First-principles data

* α-quartz SiO2(10-10) with 7.6 vicinal silanols per nm², surface O atom (bonded to 2 Si; 1.1 Å below the surface's top heavy atom; one of 5 alike): HSE06 ΔSCF on r2SCAN+rVV10 geometries (remark: its lab check passed, but had no case like this) E$_B$(O 1s) (E$_{vac}$ = 0, calibrated to one experimental line) 538.23 eV, O 1s binding energy shift relative to the substrate peak 0.14 eV
* clean α-Al$_2$O$_3$(0001) slab, surface O atom (bonded to 2 Al, and to Si of the adsorbate; 0.4 Å above the adsorbate-free surface's top heavy atom) beside reacted SiMe3(OH) (split into C2H7OSi (on Al and O) and CH3 (on Al)), surface coverage 0.73 nm⁻²: r2SCAN ΔSCF on r2SCAN+rVV10 geometries (remark: its lab check passed, but had no case like this; other products may be lower) binding energy E$_b$ of the oxygen 1s level with respect to the vacuum level of the surface without adsorbates (calibrated to one measured line) 536.78 eV, O 1s binding energy shift relative to the substrate peak 1.44 eV, O 1s core-level shift excluding final-state screening, relative to the same line of the substrate 1.39 eV, relaxation contribution to the O 1s chemical shift with respect to the substrate peak 0.05 eV
* clean W(110) surface, O atom (in C5O5W; bonded to C, and to 2 W of the surface) of the adsorbed product of the step W(CO)6 → W(CO)5* + CO*, surface coverage 0.88 nm⁻²: PBEsol ΔSCF on r2SCAN+rVV10 geometries (remark: its lab check passed, but had no case like this; the product may have lower forms) O 1s binding energy (referenced to the Fermi level, calibrated to one measured line) 531.59 eV
* clean β-Si$_3$N$_4$(0001) slab, O atom (bonded to O, and to N of the surface) of intact adsorbed O2, surface coverage 0.67 nm⁻²: HSE06 ΔSCF on r2SCAN+rVV10 geometries (remark: its lab check passed, but had no case like this; the surface is metastable, as it has a lower form; at best metastable, as a reacted form is lower; less sure, as electrons probably drifted into a level that the hole pulls down) binding energy E$_b$ of the oxygen 1s level with respect to the vacuum level of the surface without adsorbates (calibrated to one measured line) 539.84 eV